Calculated properties

Q: What does r2SCAN+rVV10//rev-vdW-DF2 give for the elementary step N2H4* → NH2NH* + H* on F-covered Ir(111) with 7.8 preadsorbed F atoms per nm² (lateral cell area: 1.03 nm²) (remark: not checked against measurements)?
A: The reaction energy E_rxn, non-interacting separate adsorbates is 0.62 eV.

Task: estimate the r2SCAN + Boltzmann transport with a constant mean free path result for CdRuLa4 (F-43m, No. 216) (relaxed using the r2SCAN functional) (remark: this method missed its lab check; the bands' parts of the mean Hall coefficient nearly cancel, so unequal scattering could change even its sign).
Answer: effective carrier density derived from the magnitude of the averaged Hall coefficient at 295 K 20.9 ×10²² cm⁻³ and Hall mobility at 295 K normalized to a 1 nm mean free path 0.0785 cm2/V·s